r2SCAN+rVV10 run on Li4Bi3SbSe8 in P3m1, No. 156 finished: theoretical band gap E_g = 1.34 eV